{"formula": "Cd3HgBe2Te6 (cadmium mercury beryllium telluride)", "sg": "P3m1", "xc": "GW (G0W0@r²SCAN)", "calculated bandgap [eV]": 1.4}